Ni2Te [Cmcm, No. 63] was studied in PBEsol+DMFT, where its largest lasting moment of a d shell in the paramagnet equals 0.159 μB, its largest instantaneous moment of a d shell equals 1.009 μB and its mass enhancement of the quasiparticles equals 1.567.

Within PBEsol+DMFT, RbKPdBr4 [Pmmm, No. 47] (at 6 GPa) is found to have a largest lasting moment of a d shell in the paramagnet of 0.015 μB and a largest instantaneous moment of a d shell of 0.792 μB.

Within PBEsol+DMFT, L10 MnPd [P4/mmm, No. 123] is found to have a largest lasting moment of a d shell in the paramagnet of 3.968 μB and a largest instantaneous moment of a d shell of 4.051 μB.

Sc3FeO [Pm-3m, No. 221] was studied in PBEsol+DMFT, where its largest lasting moment of a d shell in the paramagnet equals 1.827 μB, its largest instantaneous moment of a d shell equals 2.386 μB and its mass enhancement of the quasiparticles equals 3.428.

Within PBEsol+DMFT, Mn2GeSiAs4 [I-4] (remark: not the ground state) is found to have a largest lasting moment of a d shell in the paramagnet of 4.178 μB and a largest instantaneous moment of a d shell of 4.246 μB.

Within PBEsol+DMFT, BaCoPtP2 [I-4m2, No. 119] (on the lattice of BaCoNiP2) is found to have a largest lasting moment of a d shell in the paramagnet of 0.472 μB, a largest instantaneous moment of a d shell of 1.449 μB and a mass enhancement of the quasiparticles of 1.500.

Cu2MnSnTeSe3 [Cm] was studied in PBEsol+DMFT, where its largest lasting moment of a d shell in the paramagnet equals 4.409 μB and its largest instantaneous moment of a d shell equals 4.457 μB.

Within PBEsol+DMFT, MnCoNiMg [F-43m] is found to have a largest lasting moment of a d shell in the paramagnet of 3.442 μB and a largest instantaneous moment of a d shell of 3.607 μB.

TiNbO4 [I-4m2, No. 119] was studied in PBEsol+DMFT, where its largest lasting moment of a d shell in the paramagnet equals 0.736 μB, its largest instantaneous moment of a d shell equals 1.350 μB and its mass enhancement of the quasiparticles equals 2.984.

Within PBEsol+DMFT, Co2Al2Si [P-3m1, No. 164] (+1% uniaxial strain along [0001]) is found to have a largest lasting moment of a d shell in the paramagnet of 0.111 μB, a largest instantaneous moment of a d shell of 1.314 μB and a mass enhancement of the quasiparticles of 1.266.

Within PBEsol+DMFT, YRu2GeAs [I4mm, No. 107] is found to have a largest lasting moment of a d shell in the paramagnet of 0.081 μB, a largest instantaneous moment of a d shell of 1.454 μB and a mass enhancement of the quasiparticles of 1.083.

dinickel boride [P63/mmc, No. 194] (on the lattice of Pt2B) was studied in PBEsol+DMFT, where its largest lasting moment of a d shell in the paramagnet equals 0.102 μB, its largest instantaneous moment of a d shell equals 1.046 μB and its mass enhancement of the quasiparticles equals 1.403.